First-principles data

DFT-PBEsol run on SnScY in I4/mmm, elements: metals finished: lowest formation energy of an A_B + B_A antisite defect pair = 0.64 eV
r2SCAN+rVV10 run on CsLa2AgSe4 in Cmcm, elements: metals finished: lowest formation energy of an A_B + B_A antisite defect pair = 2.27 eV
r2SCAN+U run on normal spinel manganese gallate, elements: metals finished: lowest formation energy of an A_B + B_A antisite defect pair = 0.46 eV
r2SCAN+rVV10 run on Cd₂SrAs₂ in P3̄m1, elements: metals finished: lowest formation energy of an A_B + B_A antisite defect pair = 2.55 eV
DFT (r2SCAN) run on A15 niobium-germanium finished: lowest formation energy of an A_B + B_A antisite defect pair = 0.58 eV
hybrid DFT (HSE06) run on Ti₃Au₂La₂O₁₀ in Cmce, elements: metals finished: lowest formation energy of an A_B + B_A antisite defect pair = 2.26 eV
DFT (r2SCAN) run on SnAg₂BaS₄ in I222, elements: metals finished: lowest formation energy of an A_B + B_A antisite defect pair = 1.19 eV
DFT (r2SCAN) run on GaFe₃YB in P6/mmm, elements: metals finished: lowest formation energy of an A_B + B_A antisite defect pair = 1.19 eV
DFT (r2SCAN) run on Cd₄PoSe₃ in I4̄2m, elements: metals finished: lowest formation energy of an A_B + B_A antisite defect pair = 3.44 eV
DFT (r2SCAN) run on CoSi₄ in P3₁21, elements: metals finished: lowest formation energy of an A_B + B_A antisite defect pair = 2.16 eV
DFT (r2SCAN) run on NbAg₃Se₄ in P4̄3m, elements: metals finished: lowest formation energy of an A_B + B_A antisite defect pair = 2.85 eV
r2SCAN+rVV10 run on Os₂ThP₂ in Pnma, elements: metals (remark: another defect is cheaper) finished: lowest formation energy of an A_B + B_A antisite defect pair = 7.40 eV
DFT (r2SCAN) run on Ir₂Mo in Pnma finished: lowest formation energy of an A_B + B_A antisite defect pair = 1.18 eV
DFT (r2SCAN) run on IrAsS in Pmn2₁, elements: metals finished: lowest formation energy of an A_B + B_A antisite defect pair = 4.98 eV
DFT (r2SCAN) run on Nd₃SbSe₃ in R3c, elements: metals finished: lowest formation energy of an A_B + B_A antisite defect pair = 6.04 eV
DFT (r2SCAN) run on Co₃Ta in P6₃/mmc, elements: metals finished: lowest formation energy of an A_B + B_A antisite defect pair = 2.41 eV
DFT (r2SCAN) run on Sc5AsS6 in P1, elements: metals (remark: another defect is cheaper) finished: lowest formation energy of an A_B + B_A antisite defect pair = 4.62 eV
r2SCAN+rVV10 run on Rh₂BaSb₂ in Pnma (remark: another defect is cheaper) finished: lowest formation energy of an A_B + B_A antisite defect pair = 3.92 eV
DFT (r2SCAN) run on YGeTe₃ in R3̄, elements: metals finished: lowest formation energy of an A_B + B_A antisite defect pair = 1.79 eV
DFT (r2SCAN) run on Al₂FeY in Cmcm, elements: metals finished: lowest formation energy of an A_B + B_A antisite defect pair = 0.49 eV
DFT (r2SCAN) run on AlAuHf in F4̄3m, elements: metals finished: lowest formation energy of an A_B + B_A antisite defect pair = 2.49 eV
DFT (r2SCAN) run on RuTeSe in Pmn2₁ finished: lowest formation energy of an A_B + B_A antisite defect pair = 4.81 eV
DFT (r2SCAN) run on HfCo4Si2 in P42/mnm, elements: metals finished: lowest formation energy of an A_B + B_A antisite defect pair = 1.39 eV
DFT (r2SCAN) run on LaGaSe3 in Pnma, elements: metals finished: lowest formation energy of an A_B + B_A antisite defect pair = 2.04 eV